First-principles data

Within r2SCAN, Ti₆CuTe₂ (space group P-62m) is found to have a DOS within ~0.4 eV of E_F of 0.758 states/eV per atom.

Within r²SCAN+rVV10, a Se-for-S substitution (SeS) (site 1 of 2) in Sc₆Ge₂PS₃ (space group P-1) (1 in 9) is found to have a DOS within ~0.4 eV of E_F of 0.230 states/eV per atom.

Within BEEF-vdW, neutral Al on the Ir site (AlIr) in IrRh₄Al₅ (space group P4/mmm) (40-atom cell) is found to have a DOS within ~0.4 eV of E_F of 0.356 states/eV per atom.

Within HSE12, a neutral vacant Nb site (VNb) in TaNb₂W₅ (space group I4/mmm) (32-atom cell) is found to have a DOS within ~0.4 eV of E_F of 0.473 states/eV per atom.